Task: estimate the GGA-PBEsol result for the delafossite AgGaO2(11-20) surface [R-3m] (7.5-Å-thick slab).
Answer: electron affinity (EA) 4.5 eV

Q: What does PBE+D3(BJ) give for a sheet of BiSbSe3 [R3m] (3 layers) (remark: doubtful)?
A: The electron affinity (EA) is 5.0 eV.

Task: estimate the r2SCAN+D4 result for the (111) surface of CaF2 [Fm-3m] (15.7 Å film).
Answer: electron affinity (EA) 0.9 eV

Q: What does GGA-PBEsol give for the orthorhombic La2OS2(010) surface [Pnma] (8.1-Å-thick slab)?
A: The electron affinity (EA) is 2.2 eV.

Task: estimate the GGA-PBE result for the rhombohedral NaLaOSe(11-20) surface [R3m] (8.0-Å-thick slab).
Answer: electron affinity (EA) 2.3 eV

Task: estimate the GGA-PBEsol result for the (11-20) surface of BeCdHgSe3 [P3m1] (8.1 Å film).
Answer: electron affinity (EA) 4.3 eV

Task: estimate the PBE0@PBE result for a free-standing 2D crystal of ordered BiSbSe0.5TeS1.5.
Answer: electron affinity (EA) 4.5 eV

Task: estimate the GGA-PBE result for the delafossite CuYO2(11-20) surface [R-3m] (7.0-Å-thick slab).
Answer: electron affinity (EA) 2.0 eV

Q: What does DFT-LDA give for a (10-10)-oriented film of AlAs (thickness ≈ 14 Å, P substituted for the outermost As)?
A: The electron affinity (EA) is 4.1 eV.

Task: estimate the HSE06@PBE result for a sheet of CdCl2 [R-3m] (4 layers).
Answer: electron affinity (EA) 4.0 eV

Q: What does HSE06@PBE give for a free-standing 2D crystal of monoclinic Mo3S5Se [Cm] (1L) (remark: doubtful)?
A: The electron affinity (EA) is 3.8 eV.

Task: estimate the GGA-PBEsol result for the tetragonal BaO2(001) surface [I4/mmm] (13.5-Å-thick slab).
Answer: electron affinity (EA) 2.3 eV